{"formula": "AlB2-type HfB2", "sg": "P6/mmm", "xc": "optB88-vdW", "wavenumber of the lowest-lying optical phonon at the Brillouin zone centre (negative if imaginary) [cm⁻¹]": 423.9}
{"formula": "orthorhombic Hf2GeSiO8", "sg": "Cmmm, #65", "xc": "PBE", "cell volume per atom [Å3/atom]": 10.8}
{"formula": "tetragonal NiPd2Co", "sg": "P4/mmm, #123", "case": "-1.5% isotropic strain within the (110) plane", "xc": "MACE-MPA-0 (machine-learned potential)", "strain energy [meV/atom]": 6.325, "mean in-plane normal stress in the tension-positive convention [GPa]": -5.134}
{"formula": "orthorhombic PbGaCa2", "sg": "Amm2, #38", "case": "in the Ca2GaSn lattice", "xc": "PBEsol", "theoretical band gap [eV]": 0.00}
{"formula": "rhombohedral Zr2Hf2C3N", "sg": "R3m, #160", "case": "+3% axial strain in the [0001] direction", "xc": "PBEsol", "average lateral strain [%]": -0.592}
{"formula": "orthorhombic FeNb", "sg": "Cmmm, #65", "xc": "PBEsol", "remark": "not the ground state", "DOS within ~0.2 eV of E_F [states/eV per atom]": 0.818, "Fermi-surface average of v_F [10⁵ m/s]": 4.856, "spin polarisation of the electronic states near the Fermi level [%]": 5.73, "largest atomic spin magnetic moment [μ_B]": 1.715}
{"formula": "orthorhombic TaYO4", "sg": "Cmmm, #65", "case": "pressure: 7.5 GPa", "xc": "LDA", "theoretical band gap [eV]": 2.73, "experiment": "TaYO4 (phase not stated) at ambient pressure: optical gap = 5.0 eV (luminescence excitation spectrum)"}
{"formula": "Ge2MnS4", "case": "ultrathin sheet", "xc": "PET-OMat-S (machine-learned potential)", "remark": "doubtful: it includes the strain energy of another functional's geometry", "formation energy per atom [eV per atom]": -0.36}